Calculated properties

zinc hexafluorotitanate (ZnTiF6) in Fm-3m, -1.5% biaxial strain in the (001) plane by DFT-LDA → theoretical E_gap 4.11 eV
ordered In0.5Al0.5P0.5As0.5 in Pmm2 by GGA-PBEsol → average volume per atom 24.0 Å3/atom
BaMg4O5 in C2/m by GGA-PBEsol → average volume per atom 12.1 Å3/atom
Heusler HfNi2Al in Fm-3m by GGA-PBEsol → electron-phonon mass enhancement parameter λ 0.663, electron mean free path at 300 K 3.034 nm